Calculated properties

formula & case & functional & remark & bond cleavage energy at 0 K [eV] \\
\hline
gas-phase dissociation Hf(OMe) → Hf + OCH3 & - & r²SCAN-D4//ωB97X-D3(BJ) & not checked against measurements; an atom's spin-orbit lowering may be too small & 5.12 \\
gas-phase dissociation Mo(CO)(CNMe) → Mo(CO) + CNMe & CNMe: methyl isocyanide & r²SCAN-D4//ωB97X-D3(BJ) & not checked against measurements; a ground state's spin is unsure & 1.97 \\
gas-phase dissociation WCp(NO) → W(NO) + Cp & - & PBE0-D3(BJ)//ωB97X-D3(BJ) & not checked against measurements; a ground state's spin is unsure & 4.17 \\
loss of SH from Ge(SH)$_{2}$ to give Ge(SH) in the gas phase & - & PBE0-D3(BJ)//ωB97X-D3(BJ) & not checked against measurements & 3.27 \\
gas-phase dissociation TaMe5 → TaMe4 + CH3 & - & ωB97M-V//ωB97X-D3(BJ) & not checked against measurements; a structure keeps a stray imaginary mode & 2.35 \\
the gas-phase dissociation Te(OH)(OiPr) → Te(OiPr) + OH & - & r²SCAN-D4//ωB97X-D3(BJ) & not checked against measurements & 2.76 \\
vapor-phase elimination of atomic H from ScH$_{3}$ to give ScH$_{2}$ & - & PBE0-D3(BJ)//ωB97X-D3(BJ) & not checked against measurements & 2.84 \\
gas-phase dissociation BH2(NHMe) → BH2 + NHMe & - & r²SCAN-D4//ωB97X-D3(BJ) & not checked against measurements & 5.55 \\